Computed values

Formula & Symmetry & System & Method & Result \\
\hline
Al3 Fe1 Mn2 & P4/mmm & +2% biaxial strain in the (001) plane & DFT (LDA) & D(E) averaged from about 0.4 eV below to about 0.4 eV above E$_{F}$ 0.990 states/eV per atom; largest local spin magnetic moment μ$_{spin}$ 1.943 μ_B; magnetocrystalline anisotropy energy (positive for an easy axis) 0.089 meV per atom; magnetocrystalline anisotropy energy density (positive for an easy axis) 1.155 MJ/m³; element-resolved orbital moment for the most magnetic element 0.069 μ_B \\
Sr2YO3 & P-3m1 & P-3m1 order with 33% unlike pairs & SCAN+rVV10 & D(E) averaged from about 0.4 eV below to about 0.4 eV above E$_{F}$ 0.226 states/eV per atom \\
Ir1 Mo2 Ni1 Si2 & F$\bar{4}$3m & at 8 GPa & TPSS & D(E) averaged from about 0.4 eV below to about 0.4 eV above E$_{F}$ 0.906 states/eV per atom \\
Fe3Ir2PdNi6 & Pmm2 & +2.4% biaxial strain in the (001) plane & DFT-PBEsol & D(E) averaged from about 0.4 eV below to about 0.4 eV above E$_{F}$ 1.053 states/eV per atom; DOS spin polarization near E$_{F}$ -28.74 %; largest local spin magnetic moment μ$_{spin}$ 2.989 μ_B; strain-induced change in total energy 11.58 meV per atom; half-trace of the in-plane stress tensor (compression negative) 6.251 GPa \\
Fe1 H3 Na1 & P6$_{3}$/mmc & spins parallel & DFT (LDA) & D(E) averaged from about 0.4 eV below to about 0.4 eV above E$_{F}$ 0.464 states/eV per atom; DOS spin polarization near E$_{F}$ -38.83 % \\
H5 In1 Nb1 & Imma & - & DFT-PBEsol & D(E) averaged from about 0.4 eV below to about 0.4 eV above E$_{F}$ 0.326 states/eV per atom \\
Cr1 Mn2 Mo1 Rh12 & I4/mmm & - & DFT-PBEsol & D(E) averaged from about 0.4 eV below to about 0.4 eV above E$_{F}$ 0.941 states/eV per atom; DOS spin polarization near E$_{F}$ 29.78 %; largest local spin magnetic moment μ$_{spin}$ 3.092 μ_B \\
As2 Hf1 Pb2 Zr3 & P$\bar{3}$m1 & P-3m1 order with 0% unlike pairs & HSEsol+SOC & D(E) averaged from about 0.4 eV below to about 0.4 eV above E$_{F}$ 0.597 states/eV per atom \\